Simulation summary

* tetragonal SnAg2MgTe4 [I-4, tetragonal], Ga on the Sn site (Ga_Sn), 1/5 substitution: optB88-vdW (remark: doubtful: it includes the strain energy of another functional's geometry) substitution energy E_sub -0.13 eV
* monoclinic ordered Ga0.625Al0.375As0.25Sb0.75 [Pm, monoclinic], Ge on the As site (Ge_As) (next to 2 Al and 2 Ga), 1/4 substitution: vdW-DF2 substitution energy E_sub 0.83 eV
* monoclinic BiCaS2Br [C2/m, monoclinic], O on the S site (O_S) (4-fold site), 1/12 substitution: SevenNet-0 (machine-learned potential) substitution energy E_sub -1.17 eV
* Sc5Ge3 [P63/mcm], Ru substituting for Ge, 1 in 12: DFT (r2SCAN) substitution energy E_sub 1.54 eV
* trigonal Sn3Ge2Si7 [P3m1, trigonal], P on the Si site (P_Si) (site 7 of 7), 1/21 substitution: SG4 substitution energy E_sub -0.04 eV
* gupeiite (triiron silicide), Ir on the Si site (Ir_Si), 1/8 substitution: DFT (PBEsol) substitution energy E_sub 2.10 eV
* hexagonal Ti2PBi [P6_3/mmc, hexagonal], S on the P site (S_P), 1/8 substitution: SevenNet-0 (machine-learned potential) substitution energy E_sub -0.49 eV
* monoclinic ordered PtSSe0.25Te0.75 [Cm, monoclinic], As on the S site (As_S) (site 1 of 3), 1/12 substitution: optB88-vdW (remark: doubtful: it includes the strain energy of another functional's geometry) substitution energy E_sub 0.48 eV